* ferroelectric orthorhombic HfO2, substitutional fluorine impurity at the oxygen site neighboring a substitutional nitrogen impurity at the oxygen site, in its lowest form at each charge: r2SCAN (remark: the supercell may bias an open shell's anisotropy; not checked against measurements) lowest eigenvalue of the elastic dipole tensor in charge state +1, with the Fermi level at the VBM (positive for lattice expansion) 0.4 eV, P2 (principal elastic dipole components ordered P1 ≤ P2 ≤ P3, positive = expansive), q = +1, EF = E_VBM 3.4 eV, largest eigenvalue of the defect force-dipole tensor at charge +1, with the Fermi level at the valence band edge (positive when the defect expands the lattice) 6.1 eV